According to DFT-PBEsol, orthorhombic HfPd₄Pt₃ [Immm] (remark: without LO-TO splitting) has a highest Γ-point phonon frequency of 205 1/cm. At the SevenNet-l3i5 (machine-learned potential) level, Sc5ZrAu4 [P4/mmm] (remark: without LO-TO splitting) shows a highest Γ-point phonon frequency of 225 1/cm. According to DFT-PBEsol, tetragonal Hf₂Ir [I4/mmm] (remark: without LO-TO splitting) has a highest Γ-point phonon frequency of 178 1/cm. At the EAM (force field) level, orthorhombic Au₂PdTi [Pmmn] (remark: without LO-TO splitting) shows a highest Γ-point phonon frequency of 210 1/cm. At the DFT-PBEsol level, tetragonal Ag₄Au₅Ge [P4/mmm] (remark: without LO-TO splitting) shows a highest Γ-point phonon frequency of 165 1/cm. At the PET-OMat-S (machine-learned potential) level, orthorhombic CdPb₂SSe₂ [Imm2] (remark: without LO-TO splitting) shows a highest Γ-point phonon frequency of 176 1/cm. According to DFT-PBEsol, tetragonal NiV [P4/nmm] (remark: without LO-TO splitting) has a highest Γ-point phonon frequency of 316 1/cm. At the DFT-PBEsol level, tetragonal Al₄IrNi₂Rh [P4/mmm] (remark: without LO-TO splitting) shows a highest Γ-point phonon frequency of 421 1/cm. At the DFT-PBEsol level, monoclinic AlIn₄P₂Sb₃ [C2] (remark: without LO-TO splitting) shows a highest Γ-point phonon frequency of 397 1/cm. According to SevenNet-l3i5 (machine-learned potential), PdAg2GaF6 [P-1] (remark: without LO-TO splitting) has a highest Γ-point phonon frequency of 479 1/cm. At the SevenNet-l3i5 (machine-learned potential) level, trigonal BiInSn [P3m1] (remark: without LO-TO splitting) shows a highest Γ-point phonon frequency of 77 1/cm. According to PET-OMAD-S (machine-learned potential), tetragonal Sc₄Y [I4/m] (remark: without LO-TO splitting) has a highest Γ-point phonon frequency of 180 1/cm.